AuMoRu (space group No. 107); PET-OMAD-S (machine-learned potential); volume 15.4 Å³/atom
AgAl10Cu (space group No. 12); MACE-MPA-0 (machine-learned potential); volume 16.1 Å³/atom
Cl4Cs2F2Ge (space group No. 139), 3 GPa; GGA-PBEsol; mean electronic relative permittivity 2.992; long-wavelength refractive index (mean over directions) 1.730; birefringence (extraordinary less ordinary index) -0.082
NiAs-type titanium monoselenide, under biaxial strain of +1% in the (11-20) plane; DFT-LDA; lowest optical phonon at the zone centre (negative if imaginary) 175.0 cm⁻¹
O8SiTi2Zr (space group No. 65); GGA-PBEsol; lowest optical phonon at the zone centre (negative if imaginary) -81.46 cm⁻¹
Cu2LaO4Y (space group No. 187), 2/2 superlattice; HSE; density 5.196 g/cm³; mean distance to the nearest neighbour 1.955 Å; lattice constant a 3.680 Å; lattice constant c 22.83 Å; mean distance from Y to its 6 nearest neighbours 2.331 Å; mean distance from La to its 6 nearest neighbours 2.398 Å
Rb2PbCl6 (rubidium hexachloroplumbate) (space group No. 164); HISS+SOC; computed smallest direct gap 3.287 eV; elastic constant C11 25.23 GPa; elastic constant C12 8.21 GPa; elastic constant C13 1.29 GPa; elastic constant C33 8.62 GPa; elastic constant C44 -0.71 GPa
AgCuLaSc (space group No. 216); r²SCAN; volume 22.6 Å³/atom